{"formula": "C13H20Br2O5", "sg": "P1", "xc": "r²SCAN+rVV10", "conduction-band effective mass [mₑ]": 5.50}
{"formula": "GdMnCl6", "sg": "C2, no. 5", "xc": "r²SCAN+U+rVV10", "volume per atom [Å3/atom]": 26.4}
{"formula": "C11H11ClO3", "sg": "P21, no. 4", "xc": "DFT (r2SCAN)", "electronic band gap at the r2SCAN level without SOC [eV]": 2.44}
{"formula": "C6H6CoN8O4", "sg": "C2/c, no. 15", "xc": "r²SCAN+rVV10", "c-axis hole effective mass [mₑ]": 7.0}
{"formula": "KTb2CuS4", "sg": "Cmcm, no. 63", "xc": "DFT (r2SCAN)", "elastic constant C11 [GPa]": 126, "elastic constant C12 [GPa]": 34.6, "elastic constant C13 [GPa]": 26.2, "elastic constant C22 [GPa]": 86.3, "elastic constant C23 [GPa]": 40.5, "elastic constant C33 [GPa]": 109}
{"formula": "Ba2Au6InAl", "sg": "C2/m, no. 12", "xc": "DFT (r2SCAN)", "ε2 at 0.5 eV excluding the intraband (Drude) term": 59, "ε2 at 0.75 eV excluding the intraband (Drude) term": 45, "ε2 at 1 eV excluding the intraband (Drude) term": 48, "ε2 at 1.25 eV excluding the intraband (Drude) term": 28, "ε2 at 1.5 eV excluding the intraband (Drude) term": 20, "ε2 at 2 eV excluding the intraband (Drude) term": 15}
{"formula": "Ca4NpN5", "sg": "I4/m, no. 87", "xc": "hybrid DFT (HSE06)", "calculated energy gap [eV]": 2.57}
{"formula": "ZrHTeBr", "sg": "R3m, no. 160", "xc": "r²SCAN+rVV10", "me* (DOS) [mₑ]": 3.2, "effective density of states for electrons at room temperature [cm^-3]": 1.4e+20, "splitting between the lowest and second-lowest conduction bands [eV]": 0.46, "effective mass of a hole (m*h) [mₑ]": 0.76, "density-of-states mass md* for holes [mₑ]": 2.9, "effective DOS Nv (T = 300 K) [cm^-3]": 1.3e+20}
{"formula": "Ag5Au12Al2", "sg": "Immm, no. 71", "xc": "DFT (r2SCAN)", "reflectivity for light of wavelength 450 nm [%]": 53, "reflectivity for light of wavelength 550 nm [%]": 81, "reflectivity for light of wavelength 633 nm [%]": 88, "reflectivity for light of wavelength 650 nm [%]": 89}
{"formula": "Ti6CoGa2", "sg": "P-62m, no. 189", "xc": "DFT (r2SCAN)", "volume per atom [Å3/atom]": 15.9}
{"formula": "CaMnSb2", "sg": "P4/nmm", "xc": "r²SCAN+rVV10", "NN Mn–Sb separation [Å]": 2.74, "shortest Sb–Sb distance [Å]": 3.05, "NN Ca–Sb separation [Å]": 3.29}
{"formula": "Y5Pd2As", "sg": "I4/mcm, no. 140", "xc": "DFT (r2SCAN)", "electric field gradient Vzz at As [×10²¹ V/m²]": 4.19, "η of the EFG at As": 0.00, "absolute value of eQV_zz/h at the arsenic nucleus [MHz]": 31.5, "position of the highest-frequency peak in the arsenic NQR spectrum [MHz]": 15.7}
{"formula": "Rb8Ni3O8", "sg": "C2/m", "xc": "r²SCAN+U", "volume per atom [Å3/atom]": 23.1}
{"formula": "LaRuZn2", "sg": "P21/m", "xc": "DFT (r2SCAN)", "DOS at EF [per eV per atom]": 0.63}
{"formula": "BaCu3Al2", "sg": "Cmcm, no. 63", "xc": "DFT (r2SCAN)", "bare conduction-electron plasma energy Ep [eV]": 3.37, "minimum unscreened plasma energy over polarizations [eV]": 2.88, "lowest plasmon energy [eV]": 11.02, "−ε′/ε″ (633 nm)": 0.08, "solar absorptance αs (opaque) [%]": 41, "daylight transmittance of a 10 nm film [%]": 27}
{"formula": "Ca2Pt6As", "sg": "C2/m", "xc": "DFT (r2SCAN)", "bandwidth of hyperbolic dispersion [eV]": 0.00, "mean interband ε″ (800–2500 nm)": 42}